{"compound": "a free-standing (-111) film of 6 cation layers cut from monoclinic (P21/c) Hf0.5Zr0.5O2", "system": "Hf and Zr in alternate planes, with 2 H2O taken up on each face, doped with 2 La for Hf and 1 O vacancy per 44 Å² cell, dopants in the middle layers", "method": "r2SCAN+rVV10", "remark": "not checked against measurements", "solution energy E_sol of La from hexagonal La₂O₃, with release of monoclinic HfO₂ [eV per La]": 0.961}
{"compound": "substrate-free ZrO₂ film with a thickness of 6 cation layers, cut parallel to the (111) plane of the polar Pca21 crystal", "system": "polar axis c, with 1 × (OH⁻ added on the positive face and H⁺ added on the negative face), doped with 1 La for Zr and 1 interstitial H per 46 Å² cell, dopants in the outermost cation layer at the polarization's negative face", "method": "r2SCAN+rVV10", "remark": "not checked against measurements", "dissolution energy of hexagonal La₂O₃ together with H₂O (displaced host cations form monoclinic ZrO₂) [eV per La]": -1.772}
{"compound": "unsupported 6-cation-layer HfO₂ (1̄11) slab cleaved from the monoclinic P21/c phase", "system": "with 2 H2O taken up on each face, doped with 1 La for Hf and 1 interstitial H per 44 Å² cell, dopants in the middle layers", "method": "LDA on r2SCAN+rVV10 geometries", "remark": "not checked against measurements", "dissolution energy of hexagonal La₂O₃ together with H₂O (displaced host cations form monoclinic HfO₂) [eV per La]": 0.654}